DFT results

Compound & Case & Method & Remark & Result \\
\hline
SiI$_{4}$ on an amorphous Al$_{2}$O$_{3}$ film surface with [OH] = 7.2 nm⁻² & associative (non-dissociative) adsorption at 0.90 nm⁻² & RPBE-D3//r²SCAN+rVV10 & not checked against measurements; one small patch, and a learned potential made the glass; the surface is metastable, as it has a lower form; at best metastable, as a reacted form is lower in r2SCAN+rVV10 & adsorption energy E$_{ads}$ (negative = exothermic) -0.66 eV \\
SiH3(NMe2) adsorbed on hydroxylated monoclinic HfO2(-111), with 2.3 terminal OH and 2.3 bridging OH per nm² & associative (non-dissociative) adsorption at 0.76 nm⁻² & ωB97M-V//r²SCAN+rVV10 & not checked against measurements & adsorption energy E$_{ads}$ (negative = exothermic) -1.52 eV \\
EtCOOH adsorbed on Mo(110), with half a layer of O in threefold hollows (2×1) & coverage 0.89 per nm², intact & r²SCAN+rVV10 & not checked against measurements & adsorption energy E$_{ads}$ (negative = exothermic) -1.54 eV \\
MoOCl4 adsorbed on α-cristobalite SiO2(101) with 4.9 single silanols per nm² & coverage 0.61 per nm², intact & HSE06-D3//r²SCAN+rVV10 & the same calculation in r2SCAN+rVV10 missed its lab check & adsorption energy E$_{ads}$ (negative = exothermic) -1.00 eV \\
SiMe2(NMe2)2 adsorbed on Ru(0001), with a quarter layer of O in hcp hollows (2×2) & associative (non-dissociative) adsorption at 0.99 nm⁻² & rev-vdW-DF2 & not checked against measurements & adsorption energy E$_{ads}$ (negative = exothermic) -1.30 eV \\
Ta(NMe2)5 adsorbed on Si(100)-(2×1), with one NH2 and one H on each dimer, and every NH2 on the same side of the row & coverage 0.85 per nm², intact & RPBE-D3//r²SCAN+rVV10 & not checked against measurements & adsorption energy E$_{ads}$ (negative = exothermic) -0.66 eV \\
Hf(NMe2)4 adsorbed on bare bixbyite In2O3(111) & associative (non-dissociative) adsorption at 0.56 nm⁻² & RPBE-D3//r²SCAN+rVV10 & not checked against measurements & adsorption energy E$_{ads}$ (negative = exothermic) -2.48 eV \\
surface-bound Al(C$_{2}$H$_{5}$)$_{2}$I on aluminum-terminated θ-CuAl$_{2}$(001) & - & optB88-vdW//rev-vdW-DF2 & the same calculation in rev-vdW-DF2 missed its lab check & E$_{ads}$ (negative if bound) -1.64 eV; formation energy referenced to solid Al and gas-phase CH$_{4}$, HI and H$_{2}$ -0.02 eV \\